hydrogen peroxide (P41212) was studied in HSE06 hybrid DFT, where its computed band gap equals 7.31 eV.

neptunium hexaboride (Pm-3m) was studied in r2SCAN meta-GGA, where its computed band gap equals 0.00 eV.

Within HSE06 hybrid DFT, K2CaSnTe4 (I-42m) is found to have a computed band gap of 1.75 eV.

Within r2SCAN meta-GGA, YAuAs (P63/mmc) is found to have a computed band gap of 0.00 eV.

ZnTi(BO3)2 (R-3) was studied in HSE06 hybrid DFT, where its computed band gap equals 4.47 eV.

Within HSE06 hybrid DFT, CsMoAsO6 (Pnma) is found to have a computed band gap of 3.50 eV.

CuZn2AlS4 (Pmn21) was studied in r2SCAN meta-GGA, where its computed band gap equals 2.33 eV.

Within HSE06 hybrid DFT, calcium thiocyanate (Pm) is found to have a computed band gap of 4.22 eV.